1. Fm-3m YP(100) on Pc Ag2ZnSiS4(010): r²SCAN+rVV10 shortest nearest-neighbour distance across the interface 2.34 Å, interfacial dipole energy -1.07 eV